{"formula": "bare WC(0001), ending in W", "case": "ordered monolayer of the amine C18H39N (R-NH2 → RNH2*, R = octadecyl)", "xc": "optB88-vdW on rev-vdW-DF2 geometries", "remark": "this kind of calculation missed its lab check", "packing density with the lowest energy per molecule (out of 3.9, 4.55 and 5.47) [molecules/nm²]": 3.90}
{"formula": "bare Ir(111) surface", "case": "ordered monolayer of the carboxylic acid C5H10O2 (R-COOH → RCOO* + ½ H2, R = butyl)", "xc": "BEEF-vdW on rev-vdW-DF2 geometries", "remark": "this kind of calculation missed its lab check", "packing density with the lowest energy per molecule (out of 3.93, 4.49 and 5.24) [molecules/nm²]": 3.93}
{"formula": "wurtzite ZnO, clean (10-10) surface", "case": "ordered monolayer of the alcohol C10H5F17O (R-OH → RO* + H*, R = 1H,1H,2H,2H-perfluorodecyl, H* on a surface anion)", "xc": "optB88-vdW on rev-vdW-DF2 geometries", "remark": "this kind of calculation missed its lab check; at one density or more, protons moved, so the layer isn't quite the equation's product", "packing density with the lowest energy per molecule (out of 1.99, 2.39 and 2.98) [molecules/nm²]": 1.99}
{"formula": "hexagonal 4H-SiC(0001) with one OH per top-layer Si", "case": "ordered monolayer of the silanetriol C6H7F9O3Si (O-H* + R-Si(OH)3 → O-Si(OH)2R* + H2O, R = 1H,1H,2H,2H-perfluorohexyl)", "xc": "r2SCAN+rVV10 on rev-vdW-DF2 geometries", "remark": "this kind of calculation missed its lab check; on the hexagonally stacked one of this polytype's two terraces; the silanes aren't cross-linked", "packing density with the lowest energy per molecule (out of 2.44, 3.05 and 3.49) [molecules/nm²]": 2.44}